* VPd3Te4 (No. 215): r2SCAN+rVV10 absorption of a small sphere in water (400 to 700 nm) 22 μm²/μm³, absorption of a small sphere in water (700 to 1350 nm) 7.8 μm²/μm³
* Ba2Pd (P63mc): r2SCAN+rVV10 absorption of a small sphere in water (400 to 700 nm) 32 μm²/μm³, absorption of a small sphere in water (700 to 1350 nm) 11 μm²/μm³
* Y5SbSe4 (No. 71): r2SCAN+rVV10 absorption of a small sphere in water (400 to 700 nm) 28 μm²/μm³, absorption of a small sphere in water (700 to 1350 nm) 17 μm²/μm³
* LaAl2Ge2 (P-3m1): r2SCAN meta-GGA absorption of a small sphere in water (400 to 700 nm) 10 μm²/μm³, absorption of a small sphere in water (700 to 1350 nm) 8.1 μm²/μm³
* AlPtZr4 (No. 97): r2SCAN meta-GGA absorption of a small sphere in water (400 to 700 nm) 17 μm²/μm³, absorption of a small sphere in water (700 to 1350 nm) 4.1 μm²/μm³
* Y2Ag5Zn5 (Pmmm): r2SCAN meta-GGA absorption of a small sphere in water (400 to 700 nm) 29 μm²/μm³, absorption of a small sphere in water (700 to 1350 nm) 4.1 μm²/μm³
* Ga6Pd7Sc4 (No. 229): r2SCAN meta-GGA absorption of a small sphere in water (400 to 700 nm) 21 μm²/μm³, absorption of a small sphere in water (700 to 1350 nm) 4.4 μm²/μm³
* Ti12Zr6O (No. 166): r2SCAN meta-GGA absorption of a small sphere in water (400 to 700 nm) 13 μm²/μm³, absorption of a small sphere in water (700 to 1350 nm) 3.8 μm²/μm³